Computed values

formula & space group & system & theory & remark & mean phonon scattering rate at 2 THz due solely to defect-induced IFC changes [ns⁻¹] & mean phonon scattering rate at 3 THz due solely to defect-induced IFC changes [ns⁻¹] & mean phonon scattering rate at 4 THz due solely to defect-induced IFC changes [ns⁻¹] & mean phonon scattering rate at 6 THz due solely to defect-induced IFC changes [ns⁻¹] & mean phonon scattering rate at 8 THz due solely to defect-induced IFC changes [ns⁻¹] & mean phonon scattering rate at 12 THz due solely to defect-induced IFC changes [ns⁻¹] \\
\hline
4H-silicon carbide & P6₃mc, no. 186 & Ag replacing C (Ag_C), 4H, hexagonal carbon site, +3 charge state, defect density 1e20 cm⁻³, electron-phonon scattering neglected & HSE06 (partly with r²SCAN force constants) + T-matrix and Boltzmann transport & the same calculation in r2SCAN missed its lab check on dopants that give free carriers; the defect's scattering is probably a little low; from a small supercell, whose images affect the defect strongly & 3.7 & 450 & 130 & 32 & 110 & 120 \\